Si-doped polar orthorhombic Hf0.5Zr0.5O2 (Pca2₁) with Si on 6.25% of cation sites, (111) film, -2% biaxial strain, Hf15Zr15Si2O64 SQS cell, single domain, axis 1 = long axis, axis 3 ∥ P (fluorite reference) by DFT (LDA) (remark: not checked against measurements) → piezoelectric constant d33,f of a clamped film (along its normal) -8.46 pm/V
isolated system of one neutral ruthenium atom and one neutral lanthanum atom, zero of energy at infinitely separated atoms, lowest electronic state obtained by scalar-relativistic PBE0 (remark: not checked against measurements) → interaction energy (0.8 Å apart) 656.9 eV, interaction energy (0.9 Å apart) 410.6 eV, interaction energy (1 Å apart) 252.4 eV, interaction energy (1.1 Å apart) 152.9 eV, interaction energy (1.2 Å apart) 91.26 eV, interaction energy (1.3 Å apart) 53.17 eV
OH on α-cristobalite SiO2 (101) with 4.9 CH3 groups bonded to Si per square nanometre, coverage 0.61 per nm², reacted: its O on 1 Si, CH3 came loose from the slab, and in the surface 1 Si-C bond opened by RPBE-D3//r²SCAN+rVV10 (remark: not checked against measurements; other products may be lower) → reactive adsorption energy from the gas (negative if exothermic) -1.88 eV
a-Al2O3 (7.2 OH/nm²), trimethylaluminium adsorbed on a full inhibitor layer of acetic acid (bound by AcOH + OH* → C2H3O2* + H2O; 5.4 per nm²), cell footprint 1.11 nm², gas pressure set to 10 Pa by transition-state theory on r²SCAN+rVV10 (remark: not checked against measurements; one patch of a glass that a learned potential made; the reference layer relaxed to a lower form; the slab has a lower form; with estimated vibrations) → log10 of the equilibrium fractional coverage by the intact molecule, ignoring reactions (250 °C) -1.9
Mg_Hf defect in a Mo(110)/monoclinic HfO2(010)/Mo(110) capacitor (O excess of 5.6 nm⁻²), distance to the outermost electrode plane 3.2 Å, interface 1, in HfO2 (monoclinic), coordination 7 O, sheet density 9.4×10¹³ cm⁻² by DFT (r2SCAN) (remark: one site in one model; only its sign was checked against measurements) → shift of the electron barrier (positive if the effective work function rises) 0.43 eV
Al2Me6 adsorbed on bare Cu(111), coverage 1.14 per nm², intact by rev-vdW-DF2 (remark: the same calculation in r2SCAN+rVV10 missed its lab check) → adsorption energy (negative if bound) -0.58 eV
molybdenum hemicarbide (Mo2C) (Pbcn, no. 60), Co dissolved, chemical potentials bounded by the elemental phases or spontaneous vacancy formation, competing compounds not considered by PBEsol on r²SCAN geometries (remark: not checked against measurements; this route is in doubt) → equilibrium activation energy of diffusion as an interstitial, from its most stable site (Mo-rich) 3.26 eV, equilibrium activation energy of diffusion as an interstitial, from its most stable site (C-rich) 3.56 eV
CuInP2S6-type monolayer of CuInP2S6 in its polar form, the polar form is taken with its dipole pointing up, in an applied vertical field D/ε0, positive upward, atoms held fixed by DFT-PBEsol (remark: not checked against measurements) → out-of-plane electronic polarizability per area over ε0 (slope of the potential step against the field) 5.17 Å
the gas-phase reaction P(NMe2)3 → PH(NMe2)2 + MeN=CH2 by PBE0-D3(BJ) → magnitude of the transition state's imaginary frequency 839 cm-1, C-H distance in the transition state (breaking bond) 2.005 Å, P-N distance in the transition state (breaking bond) 1.629 Å, P-H distance in the transition state (forming bond) 1.446 Å
a-InGaZnO4 (6.9 OH/nm²), O atom (in C10H14InO4; bonded to C and In; accepting an H bond from O; one of 4 alike) of the adsorbed product of the step O-H* + In(acac)3 → O-In(acac)2* + Hacac, adsorbate coverage of 0.86 per nm² by HSE06 ΔSCF on r²SCAN+rVV10 geometries (remark: its lab check passed, but had no case like this; one small patch, and a learned potential made the glass; the surface is metastable, as it has a lower form; the product may have lower forms) → core-level O 1s binding energy (from the vacuum level of the adsorbate-free surface, calibrated to one measured line) 536.43 eV, core-level O 1s binding-energy shift (relative to the substrate's own line) 1.89 eV
the reaction Si2H6* + Cl* → SiH3SiH2* + HCl* on Rh(111) precovered with 6.0 Cl per nm², 1.01 nm² cell by harmonic transition-state theory on r²SCAN+rVV10//rev-vdW-DF2 (remark: the same calculation in rev-vdW-DF2 missed its lab check on clean surfaces' barriers; it may split as it lands; the path may rise further; only an estimate, as no saddle converged; the slab's lower magnetic state isn't used) → log10 of the forward rate constant in s⁻¹ (200 °C, per site at unit coverages) 8.6, log10 of the forward rate constant in s⁻¹ (300 °C, per site at unit coverages) 9.1, log10 of the forward rate constant in s⁻¹ (400 °C, per site at unit coverages) 9.4
the gas-phase dissociative ionization e⁻ + Zn(OH)2 → Zn(OH)⁺ + OH + 2 e⁻ by PBE0-D3(BJ)//ωB97X-D3(BJ) (remark: not checked against measurements) → thermochemical threshold energy at 0 K 12.77 eV
gas-phase reaction Sn(iPr)(NMe2)3 + H2O → Sn(NMe2)3(OH) + C3H8 by transition-state theory on r²SCAN-D4//PBE0-D3(BJ) (remark: not checked against measurements; the barrier from the reactants' complex may be much higher) → log10 of the rate per molecule in s⁻¹ under 100 Pa of the co-reactant (200 °C) -10.6, log10 of the rate per molecule in s⁻¹ under 100 Pa of the co-reactant (300 °C) -8.2, log10 of the rate per molecule in s⁻¹ under 100 Pa of the co-reactant (400 °C) -6.6
T2-molybdenum borosilicide, at the r2SCAN equilibrium geometry by LAK + Boltzmann transport with a constant mean free path (remark: the same calculation in r2SCAN missed its lab check) → ordinary weak-field Hall coefficient at 295 K (negative if electron-like) (field along a) -0.063 ×10⁻¹⁰ m³/C, ordinary weak-field Hall coefficient at 295 K (negative if electron-like) (field along c) -0.899 ×10⁻¹⁰ m³/C, ordinary weak-field Hall coefficient at 295 K (negative if electron-like) (averaged over directions) -0.342 ×10⁻¹⁰ m³/C
cubic yttrium sesquioxide, Pb_Y, substitutional site 8a, coordination number 6 with O ligands, mean bond length at the site 2.28 Å by hybrid DFT (HSE06) (remark: a charge may not be stable; the carriers may be the host's own; this method missed its lab check) → lowest stable charge -3 e
oxygen vacancy near the a-SiO2/a-InGaZnO4 interface, 2.2 Å into the amorphous InGaZnO4 from interface 2, total charge 0, reaction: the O vacancy + H2 → 2 H on its cations by r²SCAN + harmonic transition-state theory (remark: one path at one site in one model; an end point may not be fully relaxed; the products have a lower arrangement; only H's modes are counted; no tunnelling; not checked against measurements) → kinetic isotope effect on the reverse rate, hydrogen over deuterium (at 125 °C) 2.0, kinetic isotope effect on the reverse rate, hydrogen over deuterium (at 400 °C) 1.7
bilayer of WSSe (S-W-Se from the bottom) sliding from AbA BcB to AbA CaC stacking, stacking sequence read from the bottom up, capital letters denote anions by r²SCAN+rVV10 → lattice constant (fixed at the lone layer's) 3.237 Å
4H-carborundum, O_C–C_Si center, lowest-energy structure taken separately for each charge by hybrid DFT (HSE06) (remark: not checked against measurements) → relaxation volume (charge +1, Fermi level at the valence band top) -8.0 Å³, relaxation volume (charge +1, Fermi level at the conduction band bottom) -7.7 Å³, slope of the formation energy with tensile biaxial strain in the (001) plane (charge +1, Fermi level at the valence band top) 96 meV/%, slope of the formation energy with tensile strain under uniaxial stress along [100] (charge +1, Fermi level at the valence band top, minimum over orientations) -24 meV/%, slope of the formation energy with tensile strain under uniaxial stress along [100] (charge +1, Fermi level at the valence band top, maximum over orientations) 162 meV/%
O-vacancy defect near the Hf0.5Zr0.5O2(100) (orthorhombic)/SiO2 (amorphous) interface, at a depth of 0.6 Å in amorphous SiO2 from interface 1, with 1 Hf and 1 Si nearest neighbors by hybrid DFT (HSE06) (remark: one site in one model; a metastable level; this method missed its lab check) → transition level above valence band of orthorhombic Hf0.5Zr0.5O2 (+1/0) 2.77 eV, transition level below conduction band of orthorhombic Hf0.5Zr0.5O2 (+1/0) 2.79 eV, transition level above valence band of amorphous SiO2 (+1/0) 3.33 eV, transition level below conduction band of amorphous SiO2 (+1/0) 4.15 eV
pristine ruthenium (0001) substrate, O atom (in CO; bonded to C; one of 2 alike) of reacted Cr(CO)6 (split into C4CrO4 (on Ru) and 2 × CO (on Ru)), adsorbate coverage of 0.99 per nm² by r²SCAN ΔSCF on r²SCAN+rVV10 geometries (remark: not checked against measurements; other products may be lower) → core-level O 1s binding-energy shift (relative to O bonded to C in gaseous Cr(CO)6, after adding the adsorbate-free surface's work function) -4.61 eV, initial-state part of the O 1s shift (relative to O bonded to C in gaseous Cr(CO)6, after adding the adsorbate-free surface's work function) -1.29 eV, final-state (screening) part of the O 1s shift (relative to O bonded to C in gaseous Cr(CO)6, after adding the adsorbate-free surface's work function) -3.32 eV
IrAl(110), Al/Ir-terminated: cyclo[C(CH2CH3)CH2CH2CH2CH2]* → cyclo[C(CH2CH3)CH2CH2CH2CH]* + H* by r²SCAN+rVV10//rev-vdW-DF2 (remark: not checked against measurements) → reaction energy (each species adsorbed separately) -0.93 eV
SrCo2Al9 (P6/mmm), r2SCAN structure by PBEsol + Boltzmann transport with a constant mean free path (remark: the same calculation in r2SCAN missed its lab check) → apparent carrier density from the size of the mean Hall coefficient at 295 K 0.587 ×10²² cm⁻³, Hall mobility at 295 K per nm of mean free path 3.22 cm²/(V s)
amorphous In-Ga-Zn oxide (In:Ga:Zn = 5:1:6), O atom (bonded to 4 In; 3.18 Å from the defect) at an O vacancy (charge +2; the missing O was bonded to 2 In and 2 Zn; nearest metals In at 2.5 Å, Zn at 2.6 Å, Zn at 2.6 Å, Zn at 2.6 Å and In at 2.7 Å) by HSE06 on r²SCAN geometries (remark: such values missed their lab check; a learned potential made the glass) → quadrupole coupling C_Q of ¹⁷O 3.92 MHz
gas-phase reaction [Cu(OtBu)]2 → 2 Cu(OtBu) by PBE0-D3(BJ) (remark: not checked against measurements) → dissociation enthalpy at 298 K 224.5 kJ/mol, reaction entropy at 298 K and 1 bar 190 J/(mol K)
clean TiO2 anatase (101), ordered monolayer of the thiol C12H26S (R-SH → RS* + H*, R = dodecyl, H* on a surface anion), packing density 5.17 molecules/nm², 2 per supercell by BEEF-vdW on rev-vdW-DF2 geometries (remark: not checked against measurements; protons moved, so the layer isn't quite the equation's product) → reaction energy per molecule (from the uncoated surface and the gas, negative if favourable) -0.95 eV
gas-phase reaction SnMe3(OAc) → SnMe3 + OAc by ωB97M(2)//PBE0-D3(BJ) (remark: not checked against measurements) → bond dissociation enthalpy at 298 K 410.1 kJ/mol
gas-phase EI fragmentation pathway Ti(SH)3 + e⁻ → [Ti(SH)2]⁺ + SH + 2e⁻ by ωB97M-V//ωB97X-D3(BJ) (remark: not checked against measurements) → thermochemical threshold energy at 0 K 10.83 eV
c-boron nitride, As_N, defect charge +2, concentration 1e20 cm⁻³, carrier-phonon scattering not included by HSE06 (partly with r²SCAN force constants) + T-matrix and Boltzmann transport (remark: the same calculation in r2SCAN missed its lab check on dopants that give free carriers; the defect's scattering is probably a little low; rough, as its electronic state depends on the k-points; the force constants are rough) → mean phonon-defect scattering rate from the force-constant change alone (3 THz) 0.56 ns⁻¹, mean phonon-defect scattering rate from the force-constant change alone (4 THz) 1.9 ns⁻¹, mean phonon-defect scattering rate from the force-constant change alone (6 THz) 12 ns⁻¹, mean phonon-defect scattering rate from the force-constant change alone (8 THz) 45 ns⁻¹, mean phonon-defect scattering rate from the force-constant change alone (12 THz) 190 ns⁻¹, mean phonon-defect scattering rate from the force-constant change alone (16 THz) 190 ns⁻¹
elementary step NH2(ads) + O(ads) → NH(ads) + OH(ads) on tetragonal WSi2(112) with Si termination by rev-vdW-DF2 (remark: not checked against measurements; the surface itself rearranges) → reaction energy (each species adsorbed separately) 0.04 eV
gas-phase formation of SiHI(CH3)2 and CH4 from SiH(CH3)3 and HI by protonolysis by transition-state theory with Eckart tunneling on ωB97M-V//ωB97X-D3(BJ) (remark: this method missed its lab check on rates) → log10 of the rate constant in cm³ molecule⁻¹ s⁻¹ (100 °C, high-pressure limit) -32.5, log10 of the rate constant in cm³ molecule⁻¹ s⁻¹ (200 °C, high-pressure limit) -28.4, log10 of the rate constant in cm³ molecule⁻¹ s⁻¹ (300 °C, high-pressure limit) -25.7, log10 of the rate constant in cm³ molecule⁻¹ s⁻¹ (400 °C, high-pressure limit) -23.8
wurtzite zinc monoxide (P63mc, no. 186), Sc_Zn, defects of charge +1, no scattering by free electrons or holes, mean over crystal directions by r²SCAN + T-matrix and Boltzmann transport (remark: this method missed its lab check on dopants that give free carriers; the defect's scattering is probably a little low) → lattice thermal conductivity at 300 K (1e17 defects/cm³) 48.1 W/(m K), lattice thermal conductivity at 300 K (1e18 defects/cm³) 48.0 W/(m K), lattice thermal conductivity at 300 K (1e19 defects/cm³) 47.1 W/(m K), lattice thermal conductivity at 300 K (1e20 defects/cm³) 41.1 W/(m K), lattice thermal conductivity at 300 K (1e21 defects/cm³) 23.9 W/(m K)
platinum in place of an titanium atom in amorphous TiN, mean value over the sites sampled by RPBE on r²SCAN geometries (remark: not checked against measurements; a learned potential made the glass; sites were chosen for an easy hop of the host's atom) → barrier to hop into a neighbouring Ti vacancy 0.47 eV